Simulation summary

Task: estimate the HSE result for Ni5Au in Cmmm, #65 (remark: doubtful: the cell isn't fully relaxed).
Answer: V/N 12.4 Å³ per atom